| Formula | Symmetry | Method | Remark | Result |
|---|---|---|---|---|
| RhCo3Ag3Pt | P-4m2 | GGA-PBEsol | - | mass density 11.98 g/cm3; mean nearest-neighbour (NN) spacing 2.647 Å; lattice parameter a 3.815 Å; length of lattice vector c 7.605 Å; average Pt-site bond length (12 nearest neighbors) 2.660 Å |
| Mn3Co2PtIr2 | Fmm2 | r²SCAN | not the ground state | net spin moment 0.00 μB/atom |
| K2ZnCdAs2 | P-4m2 | GGA-PBEsol | doubtful: the gap is so narrow that the bands may be crossed or inverted | calculated bandgap energy 0.13 eV |
| FeMn2Ni | P2/m | AM05 | doubtful | average DOS within approximately ±0.2 eV of the Fermi level 1.518 states/eV per atom; mean carrier speed at the Fermi energy 2.309 10⁵ m/s; spin polarization near EF -3.47 %; largest single-site spin moment (m_max) 1.685 μB |